HfMoSe4 in P4/mmm; LDA; mean density of states in a window of roughly ±0.2 eV centred on E_F: 0.601 states/eV per atom; electron spin polarization in an energy window around E_F: -47.39 %; largest single-site spin moment (m_max): 1.321 Bohr magnetons
NaGdGa6 in P4/mmm; GGA-PBE; mean density of states in a window of roughly ±0.2 eV centred on E_F: 0.505 states/eV per atom; electron spin polarization in an energy window around E_F: -5.57 %; largest single-site spin moment (m_max): 6.797 Bohr magnetons
RuIr in P-6m2, -3% biaxial (0001) strain at constant perpendicular cell length; rev-vdW-DF2; mean density of states in a window of roughly ±0.2 eV centred on E_F: 0.862 states/eV per atom; ⟨v_F⟩: 5.870 10⁵ m/s; E(ε) − E(0): 74.19 meV per atom; average in-plane normal stress (+ tensile, − compressive): -30.77 GPa
MnP-type nickel monogermanide; r²SCAN; mean density of states in a window of roughly ±0.2 eV centred on E_F: 0.304 states/eV per atom
W2PtNi in Pmmm; GGA-PBE; mean density of states in a window of roughly ±0.2 eV centred on E_F: 0.825 states/eV per atom; ⟨v_F⟩: 3.458 10⁵ m/s; G_VRH: 95.61 GPa; Young's modulus (Voigt–Reuss–Hill average): 257.0 GPa; ν_VRH: 0.344; longitudinal sound velocity v_l (polycrystalline): 4.768 km s⁻¹
ZrPd5 in F-43m; GGA-PBEsol; mean density of states in a window of roughly ±0.2 eV centred on E_F: 0.730 states/eV per atom
Nb6CoCu in Pm-3, +1.6% [001] uniaxial strain; r²SCAN; mean density of states in a window of roughly ±0.2 eV centred on E_F: 0.865 states/eV per atom; E(ε) − E(0): 3.926 meV per atom; uniaxial tensile stress (negative in compression): 4.885 GPa
V3Te4 in C2/m; LDA; mean density of states in a window of roughly ±0.2 eV centred on E_F: 0.759 states/eV per atom; electron spin polarization in an energy window around E_F: 10.52 %; largest single-site spin moment (m_max): 1.746 Bohr magnetons
WMoAgAl5 in P4/mmm; revPBE; mean density of states in a window of roughly ±0.2 eV centred on E_F: 0.179 states/eV per atom
ZrWHfC3 in P3m1, constrained to the ZrWTaC3 lattice; GGA-PBE; mean density of states in a window of roughly ±0.2 eV centred on E_F: 0.249 states/eV per atom
GaVS4 in Cmmm, at 10 GPa; LDA; mean density of states in a window of roughly ±0.2 eV centred on E_F: 0.395 states/eV per atom
HfZr3N4 in C2/m, -3% [100] uniaxial strain; LAK; mean density of states in a window of roughly ±0.2 eV centred on E_F: 0.300 states/eV per atom